Relaxed structures from a DFT study of a free-standing 1.14 nm thick (110) film of Cu (Fm-3m); 9 atomic layers, with 5.5 Cl atoms/nm² adsorbed in an ordered layer on the top face

They can include metastable forms, forms that only their symmetry keeps from distorting, and reference structures, such as a clean host or a free molecule. Many lattices were held, and may come from another functional.

A film (1 Cl and 18 Cu atoms), relaxed in PBEsol:
19
Lattice="2.5284 3.5756 0 -2.5284 3.5756 0 0 0 25.1" pbc="T T F"
Cu -0.014 3.586 7.582
Cu 2.515 3.583 7.581
Cu 1.251 1.796 8.714
Cu 1.252 5.371 8.714
Cu -0.009 3.582 10.027
Cu 2.518 3.583 10.027
Cu -1.264 1.793 11.261
Cu 1.259 1.793 11.261
Cu -2.514 3.576 12.544
Cu 0.014 3.584 12.543
Cu -1.228 1.791 13.782
Cu -1.234 5.366 13.782
Cu -2.474 3.597 15.07
Cu 0.054 3.559 15.07
Cu -1.246 1.79 16.298
Cu -1.142 5.366 16.297
Cu 0.079 3.494 17.549
Cu -2.449 3.664 17.551
Cl 0.111 1.792 19.074

A film (1 Cl and 18 Cu atoms), relaxed in PBEsol:
19
Lattice="2.5284 3.5756 0 -2.5284 3.5756 0 0 0 25.1" pbc="T T F"
Cu -0.017 0.07 7.579
Cu -0.019 3.646 7.578
Cu -1.283 1.86 8.71
Cu 1.245 1.858 8.71
Cu -0.022 0.073 10.025
Cu -0.019 3.648 10.025
Cu -1.287 1.866 11.258
Cu 1.242 1.857 11.259
Cu -0.031 0.076 12.54
Cu -0.022 3.651 12.541
Cu -1.293 1.871 13.779
Cu 1.235 1.86 13.779
Cu -0.026 0.082 15.069
Cu -0.039 3.657 15.07
Cu -1.299 1.842 16.294
Cu 1.229 1.907 16.295
Cu -0.045 0.087 17.547
Cu -0.028 3.662 17.549
Cl -1.303 3.766 19.344

A film (1 Cl and 18 Cu atoms), relaxed in r2SCAN:
19
Lattice="2.5284 3.5756 0 -2.5284 3.5756 0 0 0 25.1" pbc="T T F"
Cu -2.461 3.581 7.579
Cu 0.069 3.581 7.579
Cu -1.196 1.791 8.721
Cu -1.196 5.371 8.721
Cu -2.457 3.581 10.046
Cu 0.065 3.581 10.046
Cu -1.196 1.785 11.287
Cu -1.196 5.377 11.287
Cu -2.454 3.581 12.579
Cu 0.062 3.581 12.579
Cu -1.196 1.787 13.823
Cu -1.196 5.375 13.823
Cu -2.468 3.581 15.123
Cu 0.076 3.581 15.123
Cu -1.196 1.828 16.35
Cu -1.196 5.333 16.35
Cu -2.449 3.581 17.619
Cu 0.057 3.581 17.619
Cl 1.332 3.581 19.439

A film (1 Cl and 18 Cu atoms), relaxed in PBEsol:
19
Lattice="2.5284 3.5756 0 -2.5284 3.5756 0 0 0 25.1" pbc="T T F"
Cu -2.509 3.578 7.569
Cu 0.019 3.587 7.569
Cu -1.244 1.794 8.702
Cu -1.246 5.37 8.702
Cu -2.509 3.582 10.016
Cu 0.019 3.582 10.016
Cu -1.244 1.794 11.252
Cu -1.247 5.37 11.252
Cu -2.509 3.579 12.534
Cu 0.019 3.586 12.534
Cu -1.243 1.794 13.773
Cu -1.248 5.37 13.773
Cu 0.019 0.026 15.063
Cu 0.019 3.562 15.063
Cu -1.192 5.37 16.291
Cu 1.23 5.37 16.291
Cu 0.019 0.094 17.543
Cu 0.019 3.495 17.543
Cl 0.019 1.794 19.069

A film (1 Cl and 18 Cu atoms), relaxed in r2SCAN:
19
Lattice="2.5284 3.5756 0 -2.5284 3.5756 0 0 0 25.1" pbc="T T F"
Cu -2.509 3.582 7.528
Cu 0.019 3.582 7.528
Cu -1.245 1.794 8.673
Cu -1.245 5.37 8.673
Cu -2.509 3.582 9.995
Cu 0.019 3.583 9.995
Cu -1.243 1.794 11.239
Cu -1.248 5.37 11.239
Cu -2.509 3.578 12.528
Cu 0.019 3.587 12.528
Cu -1.244 1.794 13.772
Cu -1.247 5.37 13.772
Cu 0.019 0.029 15.078
Cu 0.019 3.56 15.078
Cu -1.191 5.37 16.304
Cu 1.228 5.37 16.304
Cu 0.019 0.105 17.582
Cu 0.019 3.484 17.582
Cl 0.019 1.794 19.156
